Computed values

Calculations on a (0 1 0)-oriented surface of Ga$_6$PAs$_5$ [No. 8] (6.0 Å thick layer) with PBEsol+D3(BJ) yield an EA of 4.86 eV. With GGA-PBEsol, we obtain for Cd$_3$ZnS$_3$Te [No. 160] a unit-cell edge length a of 8.276 Å, a lattice parameter c of 10.28 Å, a ρ of 5.115 g/cm³, a mean nearest-neighbour distance of 2.452 Å and a shortest nearest-neighbor distance of 2.358 Å. With BEEF-vdW, we obtain for a (1 0 0)-oriented surface of In$_6$GaSn$_2$ [No. 12] (12.4 Å thick layer) (remark: doubtful: it includes the strain energy of another functional's geometry) a γ$_{surf}$ of 0.36 J/m^2. With HSE, we obtain for a silicon substitutional on gallium in GaAl$_2$C [No. 194] (5.56% Si-doped) an average DOS within approximately ±0.4 eV of the Fermi level of 0.146 states/eV per atom. Calculations on the (11-20) surface of NiAuIn2 [P-3m1] (8.3 Å film) with HSE yield a work function of 4.18 eV. Calculations on a sodium substitutional on titanium in TiAl$_2$ [No. 65] (sublattice concentration 1/12) with r²SCAN yield a unit-cell edge length a of 3.939 Å, a b of 12.11 Å, a lattice parameter c of 4.005 Å, a mean distance between the dopant and its 12 nearest neighbours of 2.871 Å and a change in average atomic volume of 1.303 %. Calculations on a neutral oxygen vacancy (next to 1 Mo, 1 Nb and 1 V) in VMo$_2$NbO$_8$ [No. 65] (24-atom cell, μ$_i$ = μ$_i$(pure element)) with GGA-PBEsol (remark: not the ground state; doubtful) yield a formation enthalpy of 5.49 eV. Calculations on Nb$_4$FeP [No. 124] with OFR2 yield an average DOS within approximately ±0.4 eV of the Fermi level of 0.952 states/eV per atom. Calculations on a free-standing 2D crystal of Hf$_2$TiS$_5$Se [No. 8] (1-layer) with rVV10 yield a ΔH$_f$ of -1.45 eV/atom. With PET-MAD-S 1.6 (machine-learned potential), we obtain for neutral strontium on the zinc site (4-fold site) in Sr$_2$Zn$_3$Ga$_4$Ge [No. 115] (30-atom cell, μ$_i$ = μ$_i$(pure element)) a formation enthalpy of 1.15 eV. Calculations on a neutral iridium vacancy (next to 12 Ir) in Ir$_7$In [No. 225] (calculated in a cell of 32 atoms) with vdW-DF-cx yield an average DOS within approximately ±0.4 eV of the Fermi level of 0.819 states/eV per atom. Calculations on a neutral Ga-on-Al antisite (site 3 of 4) in In2GaAl4P7 [Cm] (28-atom cell, from the pure elements) with DFT-LDA (remark: doubtful: it includes the strain energy of another functional's geometry) yield a formation enthalpy of 0.45 eV. With GGA-PBEsol, we obtain for Ba2SrCu3As3 [R32] an average volume per atom of 23.4 Å3/atom. With GGA-PBEsol, we obtain for Cr substituting for Sn in Cu2HgSnTe4 [I-42m] (1 in 4) a substitution energy E$_{sub}$ of 1.14 eV. With r²SCAN, we obtain for a sulfur substitutional on bromine (5-fold site) in K$_2$NiBr$_5$ [No. 123] (sublattice concentration 1/20) (remark: doubtful) a unit-cell edge length a of 7.129 Å and a lattice parameter c of 5.046 Å. With optPBE-vdW, we obtain for a neutral silver vacancy (site 2 of 3) in Ag$_5$Al [No. 59] (Al-rich limit, 24-atom supercell) (remark: doubtful: it includes the strain energy of another functional's geometry) a formation enthalpy of 0.48 eV. Calculations on a (11$\bar{2}$0)-oriented surface of Ba$_3$SnN [No. 194] (11.3 Å thick layer) with GGA-PBEsol yield a work function of 2.35 eV. With GGA-PBEsol, we obtain for the (001) surface of GeSi5 [P21/m] (9.5 Å film, hydrogen-capped) a calculated smallest valence-to-conduction band gap at the same k-point of 0.960 eV. Calculations on the (101) surface of Mn2B [I4/mcm] (6.3 Å film) with GGA-PBEsol (remark: doubtful) yield a work function of 4.66 eV. With r²SCAN+rVV10, we obtain for Co$_2$PtNi$_2$Al$_5$ [No. 123] a ΔH$_f$ of -0.66 eV/atom. Calculations on a gallium substitutional on zinc (site 5 of 7) in CdZn$_7$Te$_8$ [No. 156] (sublattice concentration 1/21) with DFT-LDA (remark: doubtful: it includes the strain energy of another functional's geometry) yield a substitution energy E$_{sub}$ of 1.12 eV. Calculations on a (0 1 0)-oriented surface of LaYIrGa [No. 38] (10.4 Å thick layer) with BEEF-vdW yield an average DOS within approximately ±0.2 eV of the Fermi level of 0.891 states/eV per atom. With r²SCAN, we obtain for CsAu$_3$Se$_2$ [No. 12] a VRH shear modulus G of 5.29 GPa, a modulus of elasticity (Hill average) of 13.92 GPa, a Poisson's ratio (Voigt–Reuss–Hill average) of 0.315, a longitudinal sound velocity v$_l$ (polycrystalline) of 1.590 km/s, a polycrystalline shear wave velocity of 0.827 km/s and a Debye temperature (elastic) of 87.21 K. Calculations on a (11$\bar{2}$0)-oriented surface of Ti$_2$In$_2$N [No. 166] (6.2 Å thick layer) with GGA-PBEsol yield a work function of 3.68 eV. With SevenNet-0 (machine-learned potential), we obtain for the (010) surface of Ca3Pt4Si2 [C2/m] (8.5 Å film) a γ$_{surf}$ of 0.96 J/m^2. With GGA-PBEsol, we obtain for a (1 0 0)-oriented surface of La$_2$Ag$_2$O$_5$ [No. 12] (12.3 Å thick layer) an average DOS within approximately ±0.2 eV of the Fermi level of 0.280 states/eV per atom. With HSE, we obtain for Au$_2$Ag$_4$In$_3$Sn [No. 38] (remark: doubtful: it includes the strain energy of another functional's geometry) a ΔH$_{mix}$ relative to AuAg$_2$In$_2$ (I4mm) and AuAg$_2$Sn$_2$ (I4mm) of 3.802 meV per atom. With r²SCAN, we obtain for a (0001)-oriented surface of ScZr$_3$In$_3$ [No. 176] (12.2 Å thick layer) a mean nearest-neighbour distance of 3.016 Å, a separation of the film's two opposite outermost atomic planes of 10.05 Å and a shortest nearest-neighbor distance of 2.940 Å. Calculations on a calcium substitutional on barium in Ba$_2$Mg$_{17}$ [No. 166] (sublattice concentration 1/4) with HSE yield a substitution energy E$_{sub}$ of 0.55 eV. Calculations on LaPtAs [No. 109] with r²SCAN yield an average volume per atom of 22.7 Å3/atom. Calculations on the (110) surface of Ir4Co [I4/m] (12.6 Å film) with HSE12s yield an average DOS within approximately ±0.2 eV of the Fermi level of 0.558 states/eV per atom, a spin polarisation of the electronic states near the Fermi level of -6.99 % and a maximum site-projected spin moment of 2.536 Bohr magnetons. Calculations on Y2ZnGa3 [P3m1] with PET-MAD-S 1.6 (machine-learned potential) yield a min. optical phonon freq. at Γ (imag. as negative) of 89.40 cm⁻¹.